WSnS4 (P1) / rVV10 / a-axis length 3.424 Å / b-axis lattice constant 6.173 Å / lattice constant c 6.558 Å / volumetric mass density 5.459 g cm⁻³ / mean distance to the closest neighbouring atom 2.463 Å / ⟨dNN⟩ for S 2.433 Å
Al2NP (R3m), (11-20) surface, 6.9 Å film / GGA-PBEsol / surface energy σ 0.58 J m-2
Mg3Ga (Pm-3m, #221), (111)-oriented surface, 12.4 Å thin film / HSE06 hybrid DFT / calculated band-gap energy 0.00 eV
CrRh3 (Pm-3m, #221), cadmium at the rhodium position (Cd_Rh), site fraction 1/24 / GGA-PBEsol / ΔE_sub 1.02 eV
CsZnInCl6 (P312), (11-20) surface, 12.9 Å film / HSE06 hybrid DFT / EA 3.35 eV
YRh2GaSi (P4/nmm), (100) surface, 6.1 Å film / HISS / work function φ 4.13 eV
Sc2InN, slab model of the (10-10) surface, ca. 14 Å thick, in the ordered crystal's own setting, outermost In sites occupied by Ga / HSE06 hybrid DFT / electronic density of states near the Fermi level (within about 0.2 eV) 0.485 states/eV per atom
kesterite Cu2ZnSnSe4 (I-4), Lu substituting for Sn, 1 in 4 / r2SCAN+SOC (remark: doubtful: it includes the strain energy of another functional's geometry) / ΔE_sub -2.80 eV
TaFe2Pt (I-4m2), (100) surface, 7.4 Å film / r2SCAN meta-GGA / electronic density of states near the Fermi level (within about 0.2 eV) 0.721 states/eV per atom / spin polarization ratio near the Fermi energy -38.43 % / maximum site-projected spin moment 3.029 μ_B
SrCaAg (C2/m, #12), (110)-oriented surface, 16.1 Å thin film / GGA-PBEsol / mean distance to the closest neighbouring atom 3.070 Å / slab thickness between the outermost nuclei 15.14 Å / smallest interatomic separation 2.894 Å
MgRh4Ge6 (I-42m), (001) surface, 4.5 Å film / r2SCAN+SOC / work function φ 5.00 eV
BaAgSbSe3 (P21/m), (110) surface, 11.3 Å film / GGA-PBEsol / EA 3.18 eV
Ge5Si (P21), (001) surface, 11.8 Å film, hydrogen-capped / HSE06 hybrid DFT / nucleus-to-nucleus film thickness excluding hydrogen atoms 10.85 Å / shortest distance between non-H atoms 2.406 Å
HfVF6 (Fm-3m), neutral F vacancy, 32-atom cell / r2SCAN meta-GGA / net spin magnetization integrated over the cell 13 μ_B / maximum site-projected spin moment 2.515 μ_B
Cs2CuAuI6 (I4/mmm, #139), (100)-oriented surface, 12.1 Å thin film / PET-OMat-S+D3(BJ) (machine-learned potential) / surface energy σ 0.18 J m-2
RuCoNi2Si8 (Fmmm, #69), aluminum at the nickel position (Al_Ni), site fraction 1/4 / GGA-PBEsol / electronic density of states near the Fermi level (within about 0.4 eV) 0.224 states/eV per atom
AuCu5Zn2 (Pbam, #55), silver at the gold position (Ag_Au), site fraction 1/4 / HSE06 hybrid DFT / ΔE_sub 0.56 eV
VMo4Si3 (I4/mcm), (101) surface, 6.4 Å film / HSE06 hybrid DFT / work function φ 4.26 eV
Sc4RhPt2Pd (R-3m) / HSEsol / electronic density of states near the Fermi level (within about 0.4 eV) 0.450 states/eV per atom
monoclinic Ga2S3, bismuth at the sulfur position (Bi_S) (site 2 of 3), site fraction 1/18 / HSE06 hybrid DFT (remark: doubtful: a hybrid seldom loses a moment, so this one has probably kept a false state from its start) / calculated largest energy gap near the Fermi level 1.250 eV / calculated HOMO-LUMO energy gap ΔEHL 0.000 eV / net spin magnetization integrated over the cell 0.000 μ_B / maximum site-projected spin moment 0.000 μ_B [lab value: undoped Ga2S3 (Cc): band gap = 3.2 eV]
CsAuZnTe2 (Cmme, #67) / PET-OMat-S (machine-learned potential) / bulk modulus B 15 GPa
RuPdP (F-43m, #216), (110)-oriented surface, 3.9 Å thin film / GGA-PBEsol / work function φ 4.97 eV
AgSn (I4/m, #87), (100)-oriented surface, 10.6 Å thin film / GAM / electronic density of states near the Fermi level (within about 0.2 eV) 0.463 states/eV per atom
TiZnGa (P-6m2, #187), (11-20)-oriented surface, 16.7 Å thin film / r2SCAN+SOC / surface energy σ 1.54 J m-2